Computed values

Calculations on V9Te7Se (P1) with BEEF-vdW (remark: doubtful: it includes the strain energy of another functional's geometry) yield a formation energy of -0.30 eV/atom.

With LAK, we obtain for La4PoTe3 (Pm-3m) (remark: doubtful: it includes the strain energy of another functional's geometry) a formation energy of -1.57 eV/atom.